Ir₄Ca₃Ge₄ (No. 217) | r2SCAN | TCR at 300 K: 0.36 % per K | electrical resistivity at 77 K: 32 μΩ·cm | ρ_wire (8 nm, 300 K, best of three axes): 220 μΩ·cm | current-weighted MFP at 300 K: 2.9 nm | Drude relaxation time at 300 K: 6.2 fs | electron thermal conductivity ke at 300 K (WF law): 4.1 W m-1 K-1
Hf (P63/mmc) | r2SCAN | TCR at 300 K: 0.34 % per K | electrical resistivity at 77 K: 11 μΩ·cm | ρ_wire (8 nm, 300 K, best of three axes): 64 μΩ·cm | current-weighted MFP at 300 K: 2.2 nm | Drude relaxation time at 300 K: 4.9 fs | electron thermal conductivity ke at 300 K (WF law): 14 W m-1 K-1
Pd₅Sc₄Y (No. 123) | r2SCAN | TCR at 300 K: 0.35 % per K | electrical resistivity at 77 K: 2.7 μΩ·cm | ρ_wire (8 nm, 300 K, best of three axes): 16 μΩ·cm | current-weighted MFP at 300 K: 8.0 nm | Drude relaxation time at 300 K: 12 fs | electron thermal conductivity ke at 300 K (WF law): 53 W m-1 K-1
Co₂YB₂ (No. 139) | r2SCAN | TCR at 300 K: 0.44 % per K | electrical resistivity at 77 K: 1.1 μΩ·cm | ρ_wire (8 nm, 300 K, best of three axes): 22 μΩ·cm | current-weighted MFP at 300 K: 12 nm | Drude relaxation time at 300 K: 21 fs | electron thermal conductivity ke at 300 K (WF law): 58 W m-1 K-1
Al₃InZr₁₂ (No. 123) | r2SCAN | TCR at 300 K: 0.36 % per K | electrical resistivity at 77 K: 7.2 μΩ·cm | ρ_wire (8 nm, 300 K, best of three axes): 62 μΩ·cm | current-weighted MFP at 300 K: 3.9 nm | Drude relaxation time at 300 K: 9.3 fs | electron thermal conductivity ke at 300 K (WF law): 16 W m-1 K-1
CaCu5 (P6/mmm) | r2SCAN | TCR at 300 K: 0.36 % per K | electrical resistivity at 77 K: 0.98 μΩ·cm | ρ_wire (8 nm, 300 K, best of three axes): 10 μΩ·cm | current-weighted MFP at 300 K: 17 nm | Drude relaxation time at 300 K: 19 fs | electron thermal conductivity ke at 300 K (WF law): 120 W m-1 K-1
TmZn12 (I4/mmm) | r2SCAN | TCR at 300 K: 0.35 % per K | electrical resistivity at 77 K: 1.9 μΩ·cm | ρ_wire (8 nm, 300 K, best of three axes): 15 μΩ·cm | current-weighted MFP at 300 K: 16 nm | Drude relaxation time at 300 K: 14 fs | electron thermal conductivity ke at 300 K (WF law): 73 W m-1 K-1
dihafnium selenide (No. 194) | r2SCAN | TCR at 300 K: 0.35 % per K | electrical resistivity at 77 K: 12 μΩ·cm | ρ_wire (8 nm, 300 K, best of three axes): 75 μΩ·cm | current-weighted MFP at 300 K: 5.6 nm | Drude relaxation time at 300 K: 16 fs | electron thermal conductivity ke at 300 K (WF law): 12 W m-1 K-1
HoNi4As2 (P42/mnm) | r2SCAN | TCR at 300 K: 0.36 % per K | electrical resistivity at 77 K: 5.9 μΩ·cm | ρ_wire (8 nm, 300 K, best of three axes): 33 μΩ·cm | current-weighted MFP at 300 K: 4.8 nm | Drude relaxation time at 300 K: 15 fs | electron thermal conductivity ke at 300 K (WF law): 19 W m-1 K-1
ZrCu5 (F-43m) | r2SCAN | TCR at 300 K: 0.36 % per K | electrical resistivity at 77 K: 5.3 μΩ·cm | ρ_wire (8 nm, 300 K, best of three axes): 45 μΩ·cm | current-weighted MFP at 300 K: 3.7 nm | Drude relaxation time at 300 K: 8.5 fs | electron thermal conductivity ke at 300 K (WF law): 23 W m-1 K-1
CuPt₂Mg₃Y₃ (No. 189) | PBEsol+SOC | TCR at 300 K: 0.35 % per K | electrical resistivity at 77 K: 8.2 μΩ·cm | ρ_wire (8 nm, 300 K, best of three axes): 29 μΩ·cm | current-weighted MFP at 300 K: 4.6 nm | Drude relaxation time at 300 K: 9.7 fs | electron thermal conductivity ke at 300 K (WF law): 17 W m-1 K-1
IrSrP (No. 198) | PBEsol+SOC | TCR at 300 K: 0.38 % per K | electrical resistivity at 77 K: 8.0 μΩ·cm | ρ_wire (8 nm, 300 K, best of three axes): 88 μΩ·cm | current-weighted MFP at 300 K: 8.1 nm | Drude relaxation time at 300 K: 17 fs | electron thermal conductivity ke at 300 K (WF law): 14 W m-1 K-1
Ca3AuIn3Ge2 (P-62m) | PBEsol+SOC | TCR at 300 K: 0.35 % per K | electrical resistivity at 77 K: 4.3 μΩ·cm | ρ_wire (8 nm, 300 K, best of three axes): 64 μΩ·cm | current-weighted MFP at 300 K: 17 nm | Drude relaxation time at 300 K: 25 fs | electron thermal conductivity ke at 300 K (WF law): 31 W m-1 K-1
LaCu2Si2 (I4/mmm) | r2SCAN | TCR at 300 K: 0.38 % per K | electrical resistivity at 77 K: 1.8 μΩ·cm | ρ_wire (8 nm, 300 K, best of three axes): 28 μΩ·cm | current-weighted MFP at 300 K: 13 nm | Drude relaxation time at 300 K: 15 fs | electron thermal conductivity ke at 300 K (WF law): 57 W m-1 K-1
LaCuSb2 (P4/nmm) | r2SCAN | TCR at 300 K: 0.34 % per K | electrical resistivity at 77 K: 6.7 μΩ·cm | ρ_wire (8 nm, 300 K, best of three axes): 43 μΩ·cm | current-weighted MFP at 300 K: 6.4 nm | Drude relaxation time at 300 K: 6.7 fs | electron thermal conductivity ke at 300 K (WF law): 23 W m-1 K-1
CrB-type YGe (No. 63) | r2SCAN | TCR at 300 K: 0.36 % per K | electrical resistivity at 77 K: 4.4 μΩ·cm | ρ_wire (8 nm, 300 K, best of three axes): 20 μΩ·cm | current-weighted MFP at 300 K: 7.5 nm | Drude relaxation time at 300 K: 12 fs | electron thermal conductivity ke at 300 K (WF law): 26 W m-1 K-1